According to r2SCAN, tetragonal Ag3Al2Si2O9 in #141 has a net spin moment of 0.0 μB/atom.

According to r2SCAN, orthorhombic IrSn2 in #64 has a ρ_calc of 11.54 g/cm³, an energy above the convex hull of competing phases of 26 meV atom⁻¹, a cohesive energy E_c of 4.82 eV per atom and a N(E_F) of 0.28 per eV per atom.

At the PBEsol level, Ti3AlSnB3 in P-6m2 shows an E_form of -0.8 eV per atom.

At the the study of a defect (r²SCAN+rVV10, against HSE06's band edges) level, H in an interstitial position in hexagonal SiAs in #194 shows a defect formation energy for a midgap Fermi level, minimized over the allowed atomic chemical potentials of 1.58 eV.

According to a learned potential (on structures that it relaxed and DFT didn't), cubic Cd2Ta2O7 in #227 (ion: Cu, by: interstitial, directions: 1) has a ML-potential diffusion barrier for interstitial copper along the most favourable path of 1.68 eV.

According to r2SCAN, cubic Hf3NbC4 in #221 has a bulk modulus B_0 of 263 GPa.

At the r2SCAN level, WMo2Fe3Ge3 in P3m1 shows a net spin moment of 0.0 μB/atom.

According to r2SCAN, monoclinic Mn5Sc3Ti4O16 in #6 has a ρ_calc of 4.36 g/cm³, an energy above the convex hull of competing phases of 53 meV atom⁻¹ and a cohesive energy E_c of 6.23 eV per atom.

At the r2SCAN level, orthorhombic Zr8Ga3Ge11BiTe in #38 shows a ρ_calc of 7.51 g/cm³, an energy above the convex hull of competing phases of 30 meV atom⁻¹, a cohesive energy E_c of 4.85 eV per atom and a N(E_F) of 0.31 per eV per atom.

At the r2SCAN level, BeTiN2 in Pna21 shows a V/N of 10 Å^3/atom.

At the r²SCAN+rVV10 level, the (01-12) surface of NaMo2(PO4)3 in R-3c (remark: may be polar) shows an E_surf of 1.0 J/m^2.

According to HSE06, rhombohedral MgNiO2 in #166 has a maximum on-site magnetic moment of 1.71 Bohr magnetons, a magnetisation μ_0M of 0.00 T and an energy of the lowest non-ferromagnetic order relative to the ferromagnetic state of -2 meV per magnetic atom.

According to r2SCAN, Co2GaN3 in Imm2 has a calculated E_gap of 0.0 eV.

According to r2SCAN, Co3AlO6 in R3 has a ρ_calc of 5.88 g/cm³, an energy above the convex hull of competing phases of 21 meV atom⁻¹ and a cohesive energy E_c of 5.28 eV per atom.

At the r²SCAN+rVV10 level, GeSb2Te in R3m shows a V/N of 30 Å^3/atom.

According to r2SCAN, cubic K3CuS2 in #214 has a ρ_calc of 2.21 g/cm³, an energy above the convex hull of competing phases of 81 meV atom⁻¹ and a cohesive energy E_c of 3.07 eV per atom.